First-principles data

| Formula | Space group | Theory | Unsigned quadrupole coupling constant (QCC) of V [MHz] | Highest zero-field quadrupole resonance frequency of the V nuclei [MHz] | EFG Vzz (Pd) [×10²¹ V/m²] | Palladium electric field gradient (EFG) asymmetry parameter | Unsigned quadrupole coupling constant (QCC) of Pd [MHz] | Highest zero-field quadrupole resonance frequency of the Pd nuclei [MHz] |
|---|---|---|---|---|---|---|---|---|
| Ti2V2Pd | I4/mmm | DFT-r2SCAN | 4.60 | 0.986 | -8.70 | 0.00 | 139 | 41.7 |